crystal, space group, case, method, remark, result
α-cristobalite SiO2(101) surface with 4.9 NH2/nm², -, "band of the antisymmetric Hf-Cl stretch of Cl bonded to Hf (one mode per cell) at the reacting site after the step N-H* + HfCl4 → N-HfCl3* + HCl, 1.6 nm² cell", HSE06-D3(BJ), "such values missed their lab check in r2SCAN+rVV10; one of several forms of this termination; the product may have lower forms; less sure, as it couples to atoms that were held", harmonic frequency ω 315 cm⁻¹
diamond cubic Si, Fd-3m, "Pd on Si's site next to interstitial H, charge -1, C1 but nearly Cs symmetry, local vibrational mode: the only one, mainly a stretch of Pd-H", PBEsol at r2SCAN's lattice, the structure may be metastable in r2SCAN; the ground state's spin is unsure, harmonic wavenumber for a supercell of 64 lattice sites with single-k-point sampling 1766 cm⁻¹